First-principles data

Q: What does r2SCAN+rVV10 give for wurtzite Al0.67Sc0.33N with B on 16.7% of the cation sites ((0001) film at +3% biaxial strain, one quasi-random Al24Sc16B8N48 cell)?
A: The mean Born effective charge of N (perpendicular to c) is -2.78 e and the mean Born effective charge of N (along c) is -2.99 e.

Q: What does rev-vdW-DF2 give for Bi_4 cluster on monolayer MoS2 (unreacted with the surface) (remark: the same calculation in r2SCAN+rVV10 missed its lab check; the flat form isn't level)?
A: The energy of the heaped or upright form less the flat-lying form is -1.58 eV.

Q: What does HSE06 on r2SCAN geometries give for an O atom (bonded to 1 In, 1 Ga and 1 Zn; 3.22 Å from the defect) at an O vacancy holding one H (charge +1; as H on metal; the missing O was bonded to 2 In and 1 Zn; nearest metals Zn at 1.9 Å, In at 2.1 Å, In at 2.3 Å, Ga at 3.2 Å and Ga at 3.3 Å) in amorphous InGaZnO4 (cooled at 270 K/ps) (remark: such values missed their lab check; a learned potential made the glass)?
A: The quadrupole coupling C_Q of ¹⁷O is 5.60 MHz.

Task: estimate the r2SCAN+rVV10 result for the reaction H2 → H* + H* on disordered RuO2 layer on Ru(0001), with 3.8 OH per nm² (a model of ruthenium's native oxide) (1.57 nm² surface unit cell) (remark: this method missed its lab check on barriers; one patch of a glass that a learned potential made).
Answer: activation barrier (from the adsorbed state) 0.07 eV and transition-state energy (relative to the separated reactants) -0.20 eV

Q: What does ωB97X-D3(BJ) give for gaseous GeCl3(NiPr2) (name: trichloro(diisopropylamino)germane)?
A: The zero-point energy is 5.487 eV.

Q: What does transition-state theory on rev-vdW-DF2//r2SCAN+rVV10 give for MoO2Cl2 adsorbed on a full inhibitor layer of 1-hexyne (bound by BuCCH → C6H9* + ½ H2; 5.6 per nm²), less one molecule per cell, on clean (100)-oriented TiN surface (A = 1.78 nm², P = 10 Pa) (remark: not checked against measurements; it binds more strongly between the inhibitors; with estimated vibrations)?
A: The log10 of the equilibrium fractional coverage by the intact molecule, ignoring reactions (400 °C) is -9.2.

Q: What does r2SCAN+rVV10 give for In-doped layered hexagonal Ga0.75Sc0.25N (16.7% of cation sites, layers held flat) (σ = 0, single SQS configuration, Ga28Sc12In8N48)?
A: The volume per cation site is 24.33 Å³ and the c/a ratio is 1.331.

Q: What does HISS give for Sn on Hf's site next to a vacancy of O in monoclinic HfO2 (space group P21/c) (on the O site with 3 Hf neighbours at a mean 2.08 Å, net spin 0 μB at charge 0 and 1 μB at charge -1)?
A: The mass-weighted displacement ΔQ between the charge states (0/-1) is 3.62 amu^½ Å and the largest displacement of an atom between the charge states (0/-1) is 0.38 Å.

Q: What does r2SCAN meta-GGA give for an In atom (neighbours O at 2.04, 2.05, 2.09 and 2.09 Å; nearest metal Ga at 2.83 Å; 4.62 Å from the defect) at an O vacancy holding one H (charge 0; as H on metal; the missing O was bonded to 2 Ga and 1 Zn; nearest metals Ga at 1.7 Å, Zn at 2.0 Å, Ga at 2.8 Å, Ga at 3.3 Å and Ga at 3.3 Å) in amorphous InGaZnO_x (In/Ga/Zn molar ratio 1/3/2) (remark: a learned potential made the glass; it may ionize in a larger cell; this form is never the stable one in HSE06)?
A: The net s spin on the atom (in its PAW sphere) is 0.008 electrons, the net p spin on the atom (in its PAW sphere) is 0.002 electrons and the net d spin on the atom (in its PAW sphere) is 0.005 electrons.

Task: estimate the B2GP-PLYP-D3(BJ)//ωB97X-D3(BJ) result for the gas-phase EI fragmentation Rh(NH2) + e⁻ → [NH2]⁺ + Rh + 2e⁻ (remark: not checked against measurements; a ground state's spin is unsure; an atom's spin-orbit lowering may be too small).
Answer: thermochemical threshold energy at 0 K 13.57 eV

Q: What does HSE06 on r2SCAN geometries give for an O atom (bonded to 3 Ga at 1.84 to 1.99 Å) in amorphous InGaZnO_x (In/Ga/Zn molar ratio 2/2/1) (pristine, quenched model 5) (remark: such values missed their lab check; a learned potential made the glass)?
A: The quadrupole coupling C_Q of ¹⁷O is 5.62 MHz.

Q: What does B2GP-PLYP-D3(BJ)//ωB97X-D3(BJ) give for gaseous CH2FCH=CH2 (name: 3-fluoropropene) (remark: not checked against measurements; the ion is at best metastable)?
A: The adiabatic electron affinity (the anion is in loosely held pieces) is -0.18 eV and the anion vertical detachment energy (the anion is in loosely held pieces) is 3.27 eV.

Task: estimate the optB88-vdW//rev-vdW-DF2 result for the reaction RhCp(CO)2* + O* → Rh(cyclo[CCHCHCHCH])(CO)2* + OH* on Rh(211) (remark: this method puts whole depositions too far uphill; a bond is so stretched that an adsorbate may be little more than its pieces).
Answer: reaction energy (each species adsorbed separately) 0.03 eV

Q: What does rev-vdW-DF2 give for cyclo[C(CF3)CHC(CF3)OSiO] adsorbed on Cu(111) (remark: this method missed its lab check)?
A: The formation energy (against HF(g), CH4(g), H2O(g), SiH4(g) and H2(g)) is 8.38 eV.

Q: What does harmonic transition-state theory on optB88-vdW//rev-vdW-DF2 give for the reaction BH2OC(CH3)(CHC(CH3)(O))* → acac* + BH2* on Co(0001) (acac: acetylacetonate) (remark: the same calculation in rev-vdW-DF2 missed its lab check on barriers)?
A: The log10 of the forward rate constant in s⁻¹ (200 °C) is 4.9, the log10 of the forward rate constant in s⁻¹ (300 °C) is 6.4, the log10 of the forward rate constant in s⁻¹ (400 °C) is 7.4, the log10 of the backward rate constant in s⁻¹ (300 °C, per site at unit coverages) is 8.3 and the log10 of the reaction probability per collision from the gas (300 °C) is -0.1.

Q: What does r2SCAN meta-GGA give for interstitial Si in ceria (CeO2) (space group Fm-3m) (remark: a lower state may be missing)?
A: The unpaired electrons (charge +4) is 0.0 and the unpaired electrons (charge +3) is 1.

Task: estimate the harmonic transition-state theory on RPBE//rev-vdW-DF2 result for scission of surface-bound COH into surface-bound OH and a carbon adatom on the Si termination of Mo5Si3(110).
Answer: log10 of the forward rate constant in s⁻¹ (200 °C) -2.0, log10 of the forward rate constant in s⁻¹ (300 °C) 0.6, log10 of the forward rate constant in s⁻¹ (400 °C) 2.3 and log10 of the backward rate constant in s⁻¹ (300 °C, per site at unit coverages) 0.4

Task: estimate the RPBE//r2SCAN+rVV10 result for an inhibitor layer of methanesulfonic acid (bound by MeSO3H → CH3SO3* + ½ H2) on bare (110) face of molybdenum (1.54 nm² surface unit cell) (remark: r2SCAN+rVV10 missed its lab check on layers' densities and losses).
Answer: reaction energy per added molecule (from 3.9 to 4.6 per nm²) -0.58 eV, reaction energy per added molecule (from 4.6 to 5.2 per nm²) 0.45 eV, reaction energy per added molecule (from 5.2 to 5.9 per nm²) 0.31 eV and reaction energy per added molecule (from 5.9 to 6.5 per nm²) 4.10 eV

Task: estimate the HSE06 hybrid DFT result for interstitial Mo in h-BN (space group P63/mmc) (remark: a lower state may be missing; a charge may not be stable; this method missed its lab check).
Answer: lowest stable charge -2 e

Task: estimate the r2SCAN+rVV10 result for monoclinic (P21/c) ZrO2 with Ti on 6.25% of the cation sites (clamped to the polar phase's (001) plane at +2% biaxial strain, in its own lowest orientation, one quasi-random Zr30Ti2O64 cell) (remark: not checked against measurements).
Answer: shortest edge of the pseudocubic cell 5.133 Å, middle edge of the pseudocubic cell 5.141 Å and longest edge of the pseudocubic cell 5.370 Å

Task: estimate the LAK on r2SCAN geometries result for an O atom (bonded to 2 In and 1 Ga; 3.17 Å from the defect) at interstitial H (charge +1; as a hydroxyl; nearest metals In at 2.6 Å, Ga at 2.8 Å, In at 2.8 Å, Ga at 3.0 Å and Ga at 3.0 Å) in a-In-Ga-O (cation ratio In:Ga = 1:1) (remark: such values missed their lab check; a learned potential made the glass).
Answer: quadrupole coupling C_Q of ¹⁷O 3.79 MHz

Q: What does ωB97M-V/SMD//B3LYP-D4 give for the first transition state in the aqueous cleavage of the Si-H bond of Si-H on the dimer of a nine-atom cage cut from Si(100) and capped with H (a cluster model of silicon) by water (3 further explicit waters, in pure water, associative path; at this point: Si-O forms and 2 H transfers)?
A: The Si-H Wiberg bond order (bond to the leaving group) is 0.89, the intrinsic atomic orbital charge on the central Si is 0.38 e, the intrinsic atomic orbital charge on the leaving H is -0.14 e and the Si-O Wiberg bond order (forming bond) is 0.34.

Task: estimate the HSE06 hybrid DFT result for Mn on Ga's site in CuAu-ordered GaAlAs2 (space group P-4m2) (an ordered alloy).
Answer: distance from the Mn atom to its nearest neighbour, As (charge 0) 2.50 Å, displacement of the Mn atom from the lattice site (charge 0) 0.01 Å, distance from the Mn atom to its nearest neighbour, As (charge -1) 2.52 Å and displacement of the Mn atom from the lattice site (charge -1) 0.01 Å

Q: What does r2SCAN meta-GGA give for heavily doped SiGe (F-43m) with 3.7% substitution of Si by Sb ([Sb] = 8.7×10²⁰ cm⁻³) (ordered alloy, periodic dopants in charge state q = 0, undoped lattice parameters from r2SCAN, w/o SOC) (remark: not checked against measurements)?
A: The Fermi level above the conduction band edge (undoped host with as many electrons in jellium) is 0.260 eV.